Simulation summary

formula; case; theory; remark; initial-state indium 1s core-electron binding energy minus its mean value in the film without defects [eV]; In 1s BE shift (initial state only, same atom, defective minus pristine) [eV]
amorphous In-Zn oxide (In:Zn = 1:2); "In atom (bonded to 6 O; 3.20 Å from the defect) at interstitial H (charge -1; as H on metal; nearest metals In at 1.9 Å, Zn at 2.0 Å, In at 2.2 Å, In at 3.2 Å and In at 3.2 Å)"; DFT (r2SCAN); "not checked against measurements; a learned potential made the glass; usually not the lowest form at this charge; without the cell's charged background, about 0.2 eV higher per unit of positive charge; with the core hole its sign may differ"; -0.14; -0.11